Al8SbAs7 (F-43m), interstitial Zn, an ordered alloy | DFT-r2SCAN (remark: this charge state isn't settled) | nearest-neighbour Zn–As distance, charge state +2: 2.50 Å | nearest-neighbour Zn–As distance, charge state +1: 2.54 Å | nearest-neighbour Zn–Al distance, charge state 0: 2.56 Å